Simulation summary

* MnRhNiAl [Pmmm]: PBEsol elastic Debye temperature 436.3 K
* Ti3MoZn2 [Cmmm, no. 65]: r²SCAN elastic Debye temperature 365.0 K